When Ti3NbN4 (space group P6_3/mmc, no. 194) (spin-orbit: if heavy) is calculated with r²SCAN with the coupling to phonons, the Sommerfeld coefficient γ in r2SCAN, with any correction for spin-orbit coupling is 17.61 mJ/(mol K²). We ran r²SCAN+rVV10 on Lu3GaSe2 (space group Immm, no. 71) and found that its net magnetic moment is 0.00 μB per atom.